Calculated properties

Formula & Space group & Method & Result \\
\hline
CaRh$_{2}$As$_{2}$ & No. 129 & r2SCAN meta-GGA & modulus of rigidity (G) 34.5 GPa; Young's modulus of elasticity 95.0 GPa; Poisson ratio 0.38; mass density 7.34 g/cm³; B 127 GPa; elastic anisotropy (universal index) 0.35 \\
Ca2BeMnO5 & Cmc21 & r2SCAN+U & magnetic moment on the manganese atom 2.61 μB \\
GaZr$_{4}$Se$_{8}$ & No. 166 & r2SCAN+rVV10 & average interband contribution to Im(ε) in the 800–2500 nm range 3.2 \\
Y$_{2}$Ni$_{9}$In & No. 65 & r2SCAN meta-GGA & magnetic moment on the yttrium atom -0.05 μB \\
Er1 Fe2 Ge2 & I4/mmm & r2SCAN meta-GGA & ε$_{2}$^inter(3 eV) 10; ε$_{2}$^inter(5 eV) 9.6 \\
Rb$_{2}$TlTiI$_{6}$ & No. 2 & r2SCAN+U+rVV10 & ΔH$_{f}$ -1.18 eV per atom \\
Ag5Bi2O6 & P-31m & r2SCAN meta-GGA & EFG tensor eigenvalue V$_{zz}$ for Bi 5.75 ×10²¹ V/m²; quadrupole asymmetry parameter for bismuth 0.00; size of the Bi NMR quadrupolar coupling C$_{Q}$ 58.7 MHz; highest NQR transition frequency for Bi 9.78 MHz; EFG tensor eigenvalue V$_{zz}$ for O -2.74 ×10²¹ V/m²; quadrupole asymmetry parameter for oxygen 0.78 \\
Ca$_{4}$AuZn & No. 123 & r2SCAN meta-GGA & atomic volume 29.8 A^3/atom \\
Ca3Rh2(SeO3)6 & R-3c & r2SCAN meta-GGA & EFG tensor eigenvalue V$_{zz}$ for Ca 1.65 ×10²¹ V/m²; quadrupole asymmetry parameter for calcium 0.39; size of the Ca NMR quadrupolar coupling C$_{Q}$ 1.62 MHz; highest NQR transition frequency for Ca 0.343 MHz; EFG tensor eigenvalue V$_{zz}$ for Se -35.8 ×10²¹ V/m²; quadrupole asymmetry parameter for selenium 0.11 \\
RbGdMnS3 & Cmcm & r2SCAN+rVV10 & mean net atomic charge of Rb from Bader analysis 0.83 e; mean net atomic charge of Gd from Bader analysis 1.91 e; mean net atomic charge of Mn from Bader analysis 1.12 e; mean net atomic charge of S from Bader analysis -1.29 e \\
Cs$_{3}$Na$_{2}$I$_{3}$Cl$_{2}$ & No. 139 & r2SCAN+rVV10 shifted to the HSE06 gap & absorption threshold for vertical transitions at α = 1 μm⁻¹ 5.03 eV; calculated absorption onset energy minus bandgap 0.29 eV; absorption threshold for vertical transitions at α = 10 μm⁻¹ 5.65 eV; direct absorption coefficient at 589 nm 0.00 per μm; photovoltaic efficiency limit of a 0.5 μm film from direct optical transitions 0.0 % \\
CaLaPdGa & No. 38 & r2SCAN meta-GGA & ΔH$_{f}$ -0.66 eV per atom \\